DFT results

* uncovered (111) face of copper, surface Cu atom (bonded to 9 Cu, and to Mo of the adsorbate; level with the adsorbate-free surface's top heavy atom) beside the adsorbed product of the step MoCl4* → MoCl3* + Cl* (earlier: MoCl5 dissociates at its bond to Cl), adsorbate coverage of 1.14 per nm²: r2SCAN ΔSCF on r2SCAN+rVV10 geometries (remark: its lab check passed, but had no case like this; the product may have lower forms) binding energy of the Cu 2p3/2 photoemission line (zero at the Fermi level, calibrated using one measured line) 932.63 eV, Cu 2p3/2 core-level shift with respect to the substrate line -0.17 eV, initial-state part of BE(Cu 2p3/2) − BE(substrate Cu 2p3/2) -0.30 eV, core-hole screening contribution to the Cu 2p3/2 BE shift relative to the substrate signal 0.13 eV
* clean Cu2O(111), surface Cu atom (bonded to O, and to O of the adsorbate; 0.6 Å below the adsorbate-free surface's top heavy atom; one of 2 alike) beside reacted hexafluoroacetylacetone (enol) (split into C5HF6O2 (on Cu) and H (on O)), adsorbate coverage of 0.81 per nm²: r2SCAN ΔSCF on r2SCAN+rVV10 geometries (remark: its lab check passed, but had no case like this; another termination may be more stable; the surface is metastable, as it has a lower form; includes a rearrangement of the slab; its calibration, in a metal, may not carry over; other products may be lower; less sure for a transition metal in a compound) Cu 2p3/2 binding energy (referenced to the vacuum level of the adsorbate-free surface, calibrated to one measured line) 937.65 eV